Simulation summary

Calculations on a scandium dopant on an indium site in zinc-blende InSb (space group F-43m) with r²SCAN+rVV10 yield a Bader charge of the Sc atom (defect charge 0) of 1.59 e.

With r²SCAN ΔSCF on r²SCAN+rVV10 geometries, we obtain for a surface Ga atom (bonded to 3 N, and to N of the adsorbate; level with the adsorbate-free surface's top heavy atom; one of 2 alike) beside the adsorbed product of the step N2H4 → NHNH2* + H* (N2H4 dissociates at a bond to H) on bare GaN (10-10) substrate (coverage 1.01 per nm²) (remark: its lab check passed, but had no case like this; its calibration, in a metal, may not carry over; the product may have lower forms) a core-level Ga 2p3/2 binding energy (from the vacuum level of the adsorbate-free surface, calibrated to one measured line) of 1121.79 eV.

With LAK on r²SCAN geometries, we obtain for an O atom (bonded to 3 Ga; to 1 In and 2 Ga without the defect; 2.00 Å from the defect) at an O vacancy with one H 3.0 Å away (charge -1; as H on metal; the missing O was bonded to 3 Ga; the metals nearest to the vacant site are Ga at 1.4 Å, Ga at 1.7 Å, Ga at 2.2 Å, Ga at 3.5 Å and Ga at 3.5 Å) in a-In-Ga-O (cation ratio In:Ga = 1:5) (remark: such values missed their lab check; a learned potential made the glass; metals trap two of the electrons, and in HSE06 such forms are almost never as stable as charge +1; includes a lasting rearrangement of the glass; the sign means little, as η is near 1) a quadrupole coupling C_Q of ¹⁷O of -4.00 MHz.

With HSE06-D3(BJ)//r²SCAN+rVV10, we obtain for the etch step (*O)SiF3 + Cl2(g) → *OCl + SiClF3(g) (Cl2 breaking the last Si-O back bond; once the site has reacted with 1 HF) on amorphous SiO2 with 4.1 OH per nm² (at the Si that starts bonded to F at 1.56, F at 1.57, F at 1.58 and O at 1.59 Å, whose 1.59 Å bond breaks, 1.45 nm² cell) (remark: not checked against measurements; one patch of a glass that a learned potential made; one site of one small amorphous model; the surface is metastable, as it has a lower form) an adsorption energy before reaction (negative if bound) of -0.35 eV, a reaction energy (from the separated reactants to the separated products) of 1.53 eV, a reaction energy (from the separated reactants to the adsorbed products, before desorption) of 1.13 eV and a desorption energy of the gaseous product of 0.40 eV.

With PBEsol on r²SCAN geometries, we obtain for Y impurity in Os (space group P6_3/mmc) (remark: the same calculation in r2SCAN missed its lab check on differences between solutes) an equilibrium activation energy of diffusion by vacancies, from its most stable site of 5.66 eV.

Calculations on the band of the N-H stretch of weakly hydrogen-bonded NH bonded to two Si (one mode per cell) at the reacting site after the step N-H* + Hf(OMe)4 → N-Hf(OMe)3* + MeOH on β-Si3N4(0001) functionalized with NH2 at 6.0/nm² and NH at 6.0/nm² (1.5 nm² cell) with r²SCAN+rVV10 (remark: such values missed their lab check in r2SCAN+rVV10; the product may have lower forms; rough for a hydrogen-bonded group) yield an anharmonic wavenumber (Morse estimate) of 3303 cm-1.

Calculations on a Ga atom (bonded to 4 O; 2.79 Å from the defect) at interstitial H (charge +1; as a hydroxyl; nearest metals Ga at 2.4 Å, Zn at 2.7 Å, In at 2.7 Å, Ga at 2.8 Å and In at 3.2 Å) in amorphous oxide with a metal composition of In:Ga:Zn = 3:2:1 with r²SCAN (remark: not checked against measurements; a learned potential made the glass; without the cell's charged background, about 0.2 eV higher per unit of positive charge; with the core hole its sign may differ) yield an initial-state Ga 1s binding-energy shift (relative to its element's mean in the defect-free film) of -0.10 eV and an initial-state Ga 1s binding-energy shift (relative to the same atom without the defect) of -0.06 eV.

Calculations on hydrogen in an interstitial position in B3 AlP (charge -1, no free-carrier scattering, 1e20 defects/cm³, 300 K, relaxation-time approximation) with PBEsol (partly with r²SCAN force constants) + T-matrix and Boltzmann transport (remark: the same calculation in r2SCAN missed its lab check on dopants that give free carriers; the defect's scattering is probably a little low; rough, as an atom is too loosely held to be harmonic) yield a phonon frequency (below which 50% of the heat is carried) of 3.4 THz and a phonon mean free path (below which 50% of the heat is carried) of 83 nm.

With harmonic transition-state theory on rev-vdW-DF2, we obtain for the reaction Ru(PhEt)* → Ru(cyclo[C(CH2CH2)CHCHCHCHCH])* + H* on Ru(10-15) precovered with 13.3 O per nm² (1.35 nm² cell, PhEt: ethylbenzene) (remark: this method missed its lab check on clean surfaces' barriers; the layer rearranges into a higher form than its reference, and a lower one may exist; the surface itself rearranges; the search may have missed a lower arrangement of the layer) a log10 of the backward rate constant in s⁻¹ (300 °C, per site at unit coverages) of 3.8.

With r²SCAN, we obtain for an O atom (bonded to 2 Ga and 1 Zn; 2.95 Å from the defect) at an O vacancy holding two H (charge 0; as two H on metals; the missing O was bonded to 3 Ga; nearest metals Ga at 1.8 Å, Ga at 2.1 Å, Ga at 2.2 Å, Ga at 3.1 Å and Zn at 3.4 Å) in a-Ga-Zn-O (cation ratio Ga:Zn = 5:1) (remark: not checked against measurements; a learned potential made the glass; with the core hole its sign may differ) an initial-state O 1s binding-energy shift (relative to its element's mean in the defect-free film) of -0.17 eV and an initial-state O 1s binding-energy shift (relative to the same atom without the defect) of -0.22 eV.

Calculations on N on O's site with added H near the interface of amorphous Al2O3 on β-Ga2O3(-201) (1.1 Å into the β-Ga2O3 from interface 1) with TASK (remark: one site in one model; a metastable level in HSE06; the passivant doesn't stay bonded at the defect; its depth differs with its charge; the same calculation in HSE06 missed its lab check) yield a transition level above valence band of β-Ga2O3 (+1/0) of 0.35 eV.

Calculations on the reaction SiH4* + F* → SiH3* + HF* on Si-terminated IrSi(011) (axes b < a < c) precovered with 5.1 F per nm² (1.57 nm² cell) with RPBE//rev-vdW-DF2 (remark: the barrier may be too high, as the path starts above the reactants' lowest state; DFT didn't follow the whole path) yield a reverse activation barrier from the separately adsorbed products of 2.39 eV.

With r²SCAN on HSE06 geometries, we obtain for an aluminum vacancy next to a beryllium dopant on an aluminum site in wurtzite AlN (charge -1, spin 3/2, about Cs symmetry, nucleus: N with 3 Al at 1.85 to 1.86 Å, 3.47 Å from the atom with the most spin, mean of 2 alike) (remark: a state with opposed spins is lower; the ground state is unsure) a quadrupole coupling eQVzz/h of ¹⁴N of 3.48 MHz and a net spin on the atom (in its Voronoi cell) of 0.541 electrons.

With r²SCAN+rVV10, we obtain for a gain peak (mostly the O-H stretch of OH bonded to three Mo) in the infrared difference spectrum (after less before, reacting groups only, field normal to the surface, 20 cm-1 line width) of the step H2O → OH* + H* (H2O dissociates at a bond to H) on O/Mo(110) (2×1), 0.5 ML in threefold hollow sites (1.1 nm² cell) (remark: not checked against measurements; the product may have lower forms) an infrared intensity gained (per cell, as that of one line of the same height) of 42 km/mol.

Calculations on one HCl molecule on free-standing monolayer 1H-MoS2 with a vacancy of one Mo and all its six S neighbours (dissociated and chemisorbed) with r²SCAN+rVV10 (remark: one such state, which may not be the lowest) yield a distance of its centre of mass from the sheet's mid-plane of 1.01 Å, a lateral distance of its centre of mass from the defect's centre of 1.19 Å, a Bader charge of the molecule's atoms together of -0.98 e, a shortest distance from the molecule's Cl to the sheet's Mo of 2.36 Å, a shortest distance from the molecule's H to the sheet's Mo of 1.86 Å and a Cl-H distance between the molecule's formerly bonded atoms of 3.206 Å.

With rev-vdW-DF2, we obtain for Al(acac)(CH3)2 adsorbed on Al/Cu-terminated η2-CuAl(001) (axes b < c < a) (acac: acetylacetonate) (remark: this method missed its lab check on binding energies) a harmonic free energy of adsorption at 10 Pa (200 °C) of -0.62 eV, a harmonic free energy of adsorption at 10 Pa (300 °C) of -0.29 eV and a harmonic free energy of adsorption at 10 Pa (400 °C) of 0.04 eV.

Calculations on an O atom (bonded to 2 Ga and 1 Zn; 1.69 Å from the defect) at an O vacancy (charge +2; the missing O was bonded to 2 Ga and 1 Zn; nearest metals Ga at 2.0 Å, Ga at 2.4 Å, Zn at 2.9 Å, Ga at 3.0 Å and Zn at 3.7 Å) in a-Ga-Zn-O (cation ratio Ga:Zn = 2:1) with r²SCAN (remark: not checked against measurements; a learned potential made the glass; includes a lasting rearrangement of the glass; without the cell's charged background, about 0.2 eV higher per unit of positive charge; with the core hole its sign may differ) yield an initial-state O 1s binding-energy shift (relative to its element's mean in the defect-free film) of 0.28 eV and an initial-state O 1s binding-energy shift (relative to the same atom without the defect) of 0.39 eV.

Calculations on wurtzite AlN with Mg on 16.7% of the cation sites and Ti on 16.7% of the cation sites ((0001) film at -3% biaxial strain, one quasi-random Al32Mg8Ti8N48 cell, lowest unconstrained path found for polarization reversal in 48 formula units) with GGA-PBEsol (remark: not checked against measurements) yield a switching barrier of 80.0 meV per formula unit.

Calculations on the cyclic adsorbate cyclo[C(O)CH2CH2CHCHCH2CH2CH] on a Pt(111) slab with optB88-vdW//rev-vdW-DF2 (remark: the same calculation in rev-vdW-DF2 missed its lab check) yield a formation energy (against H2O(g), CH4(g) and H2(g)) of 6.82 eV.

Calculations on an N atom (bonded to 1 H at 1.03 Å and 3 Si at 1.79 to 1.90 Å; bonded to the added H; 0.5 Å into the amorphous Si4O5N2 from the interface) at a regular Si-Si bond with added 2 H (charge +2; 0.6 Å into the Si from the interface) in a stack of Si4O5N2 on Si(001) with PBEsol ΔSCF on HSE06 geometries (remark: atoms' shifts narrowly missed their lab check; one small model of the interface) yield a core-level N 1s binding-energy shift (relative to the same atom without the defect) of 2.64 eV, an initial-state part of the N 1s shift (relative to the same atom without the defect) of 2.52 eV and a final-state (screening) part of the N 1s shift (relative to the same atom without the defect) of 0.12 eV.

Calculations on a gold dopant on a silicon site in 3C-SiC (3C polytype, charge +2, spin 1/2, about C3v symmetry, nucleus: Si with 4 C at 1.88 to 1.89 Å, 3.43 Å from the atom with the most spin, mean of 3 alike) with HSE06 yield a net spin on the atom (in its Voronoi cell) of -0.001 electrons and a net p spin on the atom (in its PAW sphere) of -0.001 electrons.

With RPBE//rev-vdW-DF2, we obtain for cleavage of hydrogen from surface-bound CH4, with CH3 and H both staying adsorbed, on NiAl(100) terminated by aluminum (remark: not checked against measurements) a reaction energy (each species adsorbed separately) of -0.40 eV.

Calculations on Mg on B's site next to interstitial H in BN (space group F-43m) (charge +1, spin 1/2, about Cs symmetry, nucleus: N with 3 B at 1.52 Å and 1 Mg at 1.86 Å, with the most spin) with r²SCAN on HSE06 geometries (remark: probably depends on the cell's size) yield a net spin on the atom (in its Voronoi cell) of 0.223 electrons.

Calculations on Ti diffusion along the Σ3(111)[1-10] symmetric tilt GB in fcc Al with GGA-PBEsol (remark: the same calculation in r2SCAN missed its lab check) yield an activation energy including any defect formation (along [1-10]) of 2.20 eV, an activation energy including any defect formation (along [11-2]) of 2.20 eV, an activation energy in the easiest direction minus the bulk's of -0.06 eV and an activation energy in the easiest direction minus the bulk's, plus the segregation energy of -0.08 eV.

Calculations on a substitutional phosphorus atom next to a substitutional bismuth atom in diamond-cubic Ge (space group Fd-3m) (at the measured lattice, charge 0, atom: Bi with 3 Ge at 2.71 Å and 1 P at 3.26 Å, part of the defect) with PBEsol ΔSCF on r²SCAN geometries (remark: such values missed their lab check, which had only other elements; one k-point can split like atoms by about 0.3 eV; the frozen core may make Bi's shifts too large) yield a core-level Bi 4f binding-energy shift (relative to Bi on Ge's site at charge +1) of -0.67 eV.

Calculations on an O atom (bonded to 2 Ga and 1 Zn; to 3 Ga and 1 Zn without the defect; 2.84 Å from the defect) at an O vacancy (charge +2; the missing O was bonded to 2 Ga and 1 Zn; nearest metals Zn at 2.1 Å, Ga at 2.1 Å, Ga at 2.5 Å, Ga at 3.1 Å and Ga at 3.7 Å) in a-Ga-Zn-O (cation ratio Ga:Zn = 1:1) with r²SCAN (remark: not checked against measurements; a learned potential made the glass; includes a lasting rearrangement of the glass; without the cell's charged background, about 0.2 eV higher per unit of positive charge; with the core hole its sign may differ) yield an initial-state O 1s binding-energy shift (relative to its element's mean in the defect-free film) of 0.21 eV and an initial-state O 1s binding-energy shift (relative to the same atom without the defect) of 0.14 eV.

Calculations on the reaction ZrCp2Cl2* → ZrCpCl2* + (Cp)* on Al-terminated D023-ZrAl3(110) with rev-vdW-DF2 (remark: DFT didn't follow the whole path) yield a Zr-C distance in the transition state (breaking bond) of 2.50 Å, a magnitude of the transition state's imaginary frequency (rigid slab) of 86 cm-1, a net Bader charge on the adsorbate in the transition state of -0.40 e and a zero-point correction to the forward barrier of -0.06 eV.

Calculations on copper in an interstitial position next to a sulfur dopant on an oxygen site in monoclinic HfO2 (space group P2_1/c) (charge +2, spin 1/2, on the O site with 3 Hf at a mean 2.08 Å, about C1 symmetry, nucleus: Hf with 7 O at 2.06 to 2.21 Å and 1 Cu at 2.61 Å, 2.61 Å from the atom with the most spin) with PBEsol on HSE06 geometries (remark: hardly checked against measurements for such a metal; the isotropic part lacks core polarization) yield an isotropic ¹⁷⁷Hf hyperfine coupling a of -4.29 MHz and an axial ¹⁷⁷Hf hyperfine coupling b (A∥ = a + 2b) of -0.17 MHz.

Calculations on a (1 0 0) slab of PdSi (space group Pnma) (MnP-type structure, axes b < a < c, 16.7 Å slab, relaxed in the 1×1 cell, a corrugated cut whose sides interlock by 0.03 Å, with Pd outermost on both sides, for the outermost Si atom) with r²SCAN yield an outward displacement from the bulk site of 0.09 Å, a lateral displacement from the bulk site of 0.10 Å, a Bader charge of 0.31 e and a shortest Si-Pd distance of 2.47 Å.

Calculations on an O atom (neighbours Zn at 1.93 Å (which has 4 O), In at 2.06 Å (5 O), In at 2.14 Å (6 O); 3.21 Å from the defect) at an O vacancy holding one H (charge +1; as H on metal; the missing O was bonded to 3 Zn; nearest metals Zn at 1.7 Å, Zn at 1.8 Å, Zn at 2.7 Å, Zn at 2.9 Å and Zn at 3.2 Å) in a-In-Zn-O (cation ratio In:Zn = 1:2) with LAK ΔSCF on r²SCAN geometries (remark: not checked against measurements; a learned potential made the glass; without the cell's charged background, about 0.2 eV higher per unit of positive charge) yield a core-level O 1s binding-energy shift (relative to its element's mean in the defect-free film) of -0.89 eV.

With TASK on r²SCAN geometries, we obtain for MgZnO2 (Pmc21) with Sb replacing 12.5% of the Mg atoms, i.e. 2.6×10²¹ Sb atoms per cm³ (ordered alloy, periodic array of neutral dopants, at the undoped r2SCAN lattice, site symmetry m, no spin-orbit coupling) (remark: not checked against measurements; the host is distorted throughout the cell; another form is close in energy, and other methods may prefer it) a shift on doping of the lowest level into which the valence band edge splits (minority spin) of -0.231 eV, a spectral weight of the lowest level into which the valence band edge splits (minority spin) of 18 %, a shift on doping of the second-lowest level into which the valence band edge splits (minority spin) of 0.041 eV and a spectral weight of the second-lowest level into which the valence band edge splits (minority spin) of 61 %.

Calculations on a Ga atom (with a share of the trapped electrons; neighbours O at 1.93, 1.99, 2.00 and 2.01 Å; nearest metal Ga at 2.54 Å; 2.54 Å from the defect) at interstitial H (charge -1; as a hydroxyl; nearest metals Ga at 2.4 Å, Ga at 2.5 Å, Ga at 2.7 Å, Ga at 2.7 Å and Ga at 2.8 Å) in amorphous form of Ga2O3 with LAK on r²SCAN geometries (remark: such values missed their lab check; a learned potential made the glass; metals trap two of the electrons) yield a quadrupole coupling C_Q of ⁷¹Ga of 22.5 MHz and a field-gradient asymmetry η of 0.75.